First-principles data

We ran r2SCAN+rVV10 on atomic H adsorbed on chlorinated monoclinic HfO2(-111), with 2.3 terminal Cl and 6.9 bridging Cl per nm² (adsorbate loading of 0.76 per nm²) and found that its shortest bond from adsorbate H to surface Cl is 1.32 Å.